We ran rev-vdW-DF2 on the reaction Rh(MeCp)(chd)* → Rh(MeCp)* + chd* on Rh(211) precovered with 11.2 H per nm² (1.78 nm² cell, chd: 1,3-cyclohexadiene) (remark: this method missed its lab check on clean surfaces' barriers; an adsorbate's ring lies on the surface, and has nearly left its metal; DFT didn't follow the whole path; an earlier saddle may be higher) and found that its Ea from the adsorbed reactant is 0.84 eV.
When the reaction AlH(Cp)* → Al(Cp)* + H* on Al/Ru-terminated RuAl(110) is calculated with rev-vdW-DF2 (remark: this method missed its lab check; an adsorbate's ring lies on the surface, and has nearly left its metal; the top lies below the separated reactants or products), the Ea from the adsorbed reactant is 0.03 eV.